At the r2SCAN+rVV10 level, free-standing monolayer GaSe (remark: such values missed their lab check) shows an E_VBM − E_vac of -6.08 eV.
At the r2SCAN+rVV10 level, amorphous SiO2 with 4.1 F per nm² (remark: one small patch, and a learned potential made the glass; this level lies at the slab's back; the surface is metastable, as it has a lower form; a thin slab's edges, which may be those of its other face) shows an E_VBM vs. vacuum level of -8.84 eV.
According to HSE06+D3(BJ)//r2SCAN+rVV10, bare Si(100), with buckled dimers (p(2×2)) (remark: a thin slab's edges, which may be those of its other face) has a valence band maximum relative to the vacuum level of -5.52 eV and a conduction band minimum relative to the vacuum level of -4.79 eV.
At the r2SCAN+rVV10 level, bare β-Si3N4(0001) (remark: the surface is metastable, as it has a lower form; a thin slab's edges, which may be those of its other face) shows a valence band maximum relative to the vacuum level of -6.19 eV and a conduction band minimum relative to the vacuum level of -3.34 eV.
According to HSE06//r2SCAN+rVV10, fluorinated MgO(111), with 13.1 bridging F per nm² (remark: a thin slab's edges, which may be those of its other face) has an E_VBM vs. vacuum level of -8.96 eV and an E_CBM (vs. vacuum) of -1.79 eV.
At the HSE06//r2SCAN+rVV10 level, hydroxylated anatase TiO2(001), with 4.7 terminal OH per nm² (remark: the real surface's reconstruction is left out; a thin slab's edges, which may be those of its other face) shows an E_VBM vs. vacuum level of -8.77 eV and an E_CBM (vs. vacuum) of -4.80 eV.
At the rev-vdW-DF2 level, free-standing monolayer MoS2 (2H) under 4% biaxial tension (remark: such values missed their lab check) shows an E_VBM − E_vac of -5.94 eV.
At the rev-vdW-DF2 level, free-standing monolayer 2H-WS2 (remark: such values missed their lab check) shows an E_VBM − E_vac of -5.93 eV.